First-principles data

| Formula | Case | Theory | Remark | ε(+2/+1) − E_VBM, 4H-SiC [eV] | +2/+1 ionization level below the CBM of 4H-SiC [eV] | Thermodynamic charge-state transition energy (+2/+1) measured from the valence band top of amorphous SiO2 [eV] | (+2/+1) charge transition level below the CBM of amorphous SiO2 [eV] | ε(+1/0) − E_VBM, 4H-SiC [eV] | +1/0 ionization level below the CBM of 4H-SiC [eV] |
|---|---|---|---|---|---|---|---|---|---|
| C vacancy near the interface of a SiO2 layer on 4H-SiC(11-20) | on the 4H-SiC side, 6.9 Å from interface 1, site with 4 Si nearest neighbors | HSE | one site in one model; this method missed its lab check | 1.56 | 1.57 | 3.94 | 3.53 | 1.62 | 1.51 |